Simulation summary

We ran r²SCAN+rVV10 and r²SCAN on Ag3 Nb1 Se4 (P-43m, no. 215) (remark: signs depend on the cell's orientation) and found that its piezo constant e14 is -0.07 C m⁻².
When Li2ZnGeO4 (lithium zinc germanate) (Pc, no. 7) is calculated with DFT (r2SCAN) (remark: signs depend on the cell's orientation), the piezo constant e11 is -0.92 C m⁻², the piezo constant e12 is 0.40 C m⁻², the piezo constant e13 is 0.44 C m⁻², the piezo constant e15 is 0.04 C m⁻², the piezo constant e24 is -0.04 C m⁻² and the piezo constant e26 is 0.32 C m⁻².
We ran DFT (r2SCAN) on Ba4 Ga6 O12 S1 (I-43m, no. 217) (remark: signs depend on the cell's orientation) and found that its piezo constant e14 is 0.31 C m⁻².
We ran r²SCAN+U and HSE06 on LaCrSbO6 (Cc) (remark: signs depend on the cell's orientation) and found that its piezo constant e11 is -0.69 C m⁻², its piezo constant e12 is -0.33 C m⁻², its piezo constant e13 is -0.42 C m⁻², its piezo constant e15 is -0.03 C m⁻², its piezo constant e24 is 0.04 C m⁻² and its piezo constant e26 is -0.17 C m⁻².